| Compound | Symmetry | Method | States at the Fermi level [per eV per atom] |
|---|---|---|---|
| hexagonal LaYMg6 | P-6m2, #187 | r²SCAN | 0.85 |
| tetragonal Ba5MgIn2 | I4/mcm, #140 | r²SCAN | 0.79 |
| monoclinic ZrTa2Se6 | C2/m, #12 | r2SCAN+rVV10 | 0.47 |
| Y2Co2Ge2C | C2/m | r²SCAN | 0.48 |
| tetragonal Zr2CrNiIr2Al2 | P-4m2, #115 | r²SCAN | 0.20 |
| rhombohedral Ca2Mn2Ni15 | R-3m, #166 | r²SCAN | 0.94 |
| monoclinic Sc2TaNbC4 | P2/m, #10 | r²SCAN | 0.13 |
| tetragonal Mg2Ir5SiB2 | P4/mbm, #127 | r²SCAN | 0.12 |